Computed values

delafossite LuAgO2 [R-3m], temperature: 100
functional: Boltzmann equation in r2SCAN
average κL at 100 K (BTE, r2SCAN): 56.07 W m-1 K-1
smallest principal value of the lattice thermal conductivity tensor at 100 K from the Boltzmann transport equation with r²SCAN: 46.85 W m-1 K-1
lattice thermal conductivity anisotropy ratio κ_max/κ_min at 100 K (BTE, r2SCAN): 1.59
⟨Γ/ω⟩ (phonon BTE, r2SCAN, 100 K): 0.36 %
coherence fraction κC/(κP + κC) at 100 K from r2SCAN BTE calculations: 0.07 %